Calculated properties

TiNbC in P3m1, (0001) surface, ending in Ti over C and, on the other side, ending in Nb over C; r²SCAN; mean surface energy γ: 2.07 J/m2; directionally averaged mean tensile surface stress f: 0.8 N/m
monoclinic LiSr2Fe2N3(010) surface in C2/c, no. 15, terminated by 2 Sr, with N beneath, from the bulk band edges; HSE; E_vac − E_CBM: 0.29 eV
orthorhombic W2O3(PO4)2 in Pnma, no. 62, Li at an interstitial site, defect formation energy minimized over growth conditions; r2SCAN with HSE06 band edges (remark: further charges may be stable); energy of defect formation with the Fermi level at the gap centre: -1.05 eV
cubic Ba2Sn in Fm-3m, no. 225, Sn_{i} diffusion, path: the easiest; r2SCAN on a learned potential's paths; Em: 0.75 eV